Simulation summary

monoclinic gallium oxide, As incorporated on the Ga sublattice, 4i lattice site, nearest-neighbour shell of 6 O atoms, mean separation 2.00 Å / r²SCAN with HSE06 band edges (remark: such peaks were too low in GaN) / E$_{em}$ (radiative h⁺ capture, initial charge 0): 1.62 eV
single Rh adatom on a pseudomorphic two-layer Co film on Rh(111) / transition-state theory on r²SCAN+rVV10 (remark: not checked against measurements; it's partly embedded in the top layer; the added element's arrangement is assumed; the prefactor is assumed, and may be tenfold off) / per-path rate constant for adatom exchange with a surface atom at 25 °C: 12000 s⁻¹ / per-path rate constant for adatom exchange with a surface atom at 100 °C: 860000 s⁻¹ / per-path rate constant for adatom exchange with a surface atom at 250 °C: 1.2e+08 s⁻¹ / per-path rate constant for adatom exchange with a surface atom at 400 °C: 2e+09 s⁻¹
a free-standing (111) film of 2 cation layers cut from polar orthorhombic (Pca21) HfO2, polar axis c, in-plane lattice relaxed, with areas as cut, bare, faces named by its polarization as cut / r²SCAN+rVV10 (remark: not checked against measurements; the film left that phase as it relaxed, and what it became depends on the search) / average Bader charge per cation in cation layer 1 from the P+ surface: 2.64 e / average Bader charge per cation in cation layer 2 from the P+ surface: 2.64 e
O-covered Ir(111) (0.25 ML, fcc sites, 2×2), N atom (bonded to 2 C and Si) of intact adsorbed SiMe3(NMe2), adsorbed at a surface density of 0.98 × 10¹⁴ per cm² / RPBE ΔSCF on r²SCAN+rVV10 geometries (remark: not checked against measurements; at best metastable, as a reacted form is lower) / N 1s core-electron binding energy shift (ΔCEBE) from N with 2 C and one Si as bonded neighbours in an isolated DMATMS molecule, adsorbate-free work function added: -0.07 eV
gaseous Si(NH2)(OMe), name: amido(methoxo)silicon / ωB97M-V//ωB97X-D3(BJ) (remark: not checked against measurements) / IE_v: 8.93 eV / first adiabatic ionization energy: 8.39 eV
InGaZnO$_{4}$ (amorphous, quench rate = 270 K/ps), O atom (bonded to 2 In and 2 Ga at 1.86 to 2.26 Å), defect-free, melt-quenched sample 1 / HSE06 on r²SCAN geometries (remark: such values missed their lab check; a learned potential made the glass; the sign means little, as η is near 1) / ¹⁷O quadrupolar coupling constant C_Q: 2.41 MHz
La2Au in Pnma, r2SCAN structure, axes b < a < c / HSE06 / ballistic conductance per unit area across the (001) plane: 0.242 ×10¹⁵ S/m² / ballistic conductance per unit area across the (100) plane: 0.381 ×10¹⁵ S/m² / ballistic conductance per unit area across the (010) plane: 0.404 ×10¹⁵ S/m² / ballistic conductance per unit area across the (110) plane: 0.415 ×10¹⁵ S/m² / ballistic conductance per unit area across the (101) plane: 0.344 ×10¹⁵ S/m² / ballistic conductance per unit area across the (011) plane: 0.386 ×10¹⁵ S/m²
Ca6Cu2Sn7 in C2/m, r2SCAN structure, axes b < c < a / HSE06 / ⟨v$_{F}$⟩: 8.81 ×10⁵ m/s
polar dissociation of an isolated IrCl₃(NH₂) molecule to IrCl₃⁻ and NH₂⁺ by electron impact / PBE0-D3(BJ)//ωB97X-D3(BJ) (remark: not checked against measurements; a ground state's spin is unsure) / reaction threshold energy from thermochemistry at 0 K: 10.41 eV
reaction Ir(C2H4)2(Cp)* + H* → Ir(C2H4)2* + CpH* on Al/Ir-terminated IrAl(110) / rev-vdW-DF2 (remark: this method missed its lab check; DFT didn't follow the whole path) / reaction barrier referenced to the separately adsorbed reactants: 0.99 eV
isolated neutral Li–Mg diatomic system, lowest state found, referenced to the free atoms / scalar-relativistic r²SCAN (remark: not checked against measurements) / energy relative to the separated atoms at R = 2 Å: 1.220 eV / energy relative to the separated atoms at R = 2.2 Å: 0.504 eV / energy relative to the separated atoms at R = 2.4 Å: 0.067 eV / energy relative to the separated atoms at R = 2.6 Å: -0.178 eV
amorphous hydrogenated silicon nitride (SiN:H) with 20 atomic percent hydrogen (simulation cell Si$_{44}$N$_{62}$H$_{26}$), reaction Si-H + HBr → Si-Br + H2 of one molecule with one Si-H bond, lowest-lying among such bonds considered / r²SCAN on r²SCAN+rVV10 geometries (remark: the same calculation in r2SCAN+rVV10 missed its lab check on reaction energies; the glass is a bond-switching model) / energy change on reaction (starting from the free gas and the empty glass, by-product lost to the gas phase, negative if energetically favoured): -0.95 eV